{"compound": "NaZn(CO₃)(OH)", "space_group": "Pc", "method": "r2SCAN", "elastic stiffness C44 [GPa]": 26.5, "elastic stiffness C55 [GPa]": 12.1, "elastic stiffness C66 [GPa]": 17.8, "elastic stiffness C15 [GPa]": -1.2, "elastic stiffness C25 [GPa]": 0.7, "elastic stiffness C35 [GPa]": -0.8}
{"compound": "TaCuO₃", "space_group": "C2/m", "method": "r2SCAN", "high-frequency relative permittivity": 4.90, "ionic dielectric constant": 7.91, "index of refraction (n)": 2.21, "birefringence magnitude": 0.215, "normal-incidence reflectivity from ε_∞": 0.143, "α_el [Å³ per formula unit]": 9.27}
{"compound": "Cu3TaTe4", "space_group": "P-43m", "method": "r2SCAN", "fixed-lattice dE_VBM/dT at 300 K [meV/K]": 0.09, "fixed-lattice zero-point renormalisation of the valence band edge [meV]": 8, "valence band edge shift at 300 K (fixed lattice) [meV]": 29}
{"compound": "LaPtAl", "space_group": "Pnma", "method": "r2SCAN", "1D u_rms(La) at 298 K [Å]": 0.092, "1D u_rms(Pt) at 298 K [Å]": 0.092, "1D u_rms(Al) at 298 K [Å]": 0.096}
{"compound": "CaO2", "space_group": "C2/c", "system": "electrons", "method": "r2SCAN+SOC", "absolute Seebeck coefficient S(T = 600 K) at doping level N = 1e+18 cm⁻³ [μV K⁻¹]": -830, "absolute Seebeck coefficient S(T = 600 K) at doping level N = 1e+19 cm⁻³ [μV K⁻¹]": -631, "absolute Seebeck coefficient S(T = 600 K) at doping level N = 1e+20 cm⁻³ [μV K⁻¹]": -433, "absolute Seebeck coefficient S(T = 600 K) at doping level N = 1e+21 cm⁻³ [μV K⁻¹]": -233}
{"compound": "Zr₂Hf₂C₃", "space_group": "C2/m", "method": "PBEsol+SOC", "electron-phonon coupling parameter λ_ep": 0.30, "relative contribution of the three lowest phonon branches to λ [%]": 15, "superconducting transition temperature [K]": 0.00, "T_c (anisotropic) [K]": 0.00, "Sommerfeld constant γ including the electron-phonon factor (1 + λ) [mJ/(K² mol of formula units)]": 7.4, "N(E_F) for both spins [per eV per atom]": 0.35}
{"compound": "MgCsCl₃", "space_group": "P6₃/mmc", "method": "r2SCAN+rVV10", "shortest Mg–Cl bond length [Å]": 2.49, "shortest Cs–Cl bond length [Å]": 3.60}
{"compound": "CoLaC₂", "space_group": "Cc", "system": "electron carriers", "method": "HSE06+SOC", "peak thermoelectric power factor per relaxation time at 300 K [×10¹⁰ W/(m K² s)]": 9.5, "peak thermoelectric power factor per relaxation time at 600 K [×10¹⁰ W/(m K² s)]": 27, "peak thermoelectric power factor per relaxation time at 900 K [×10¹⁰ W/(m K² s)]": 48}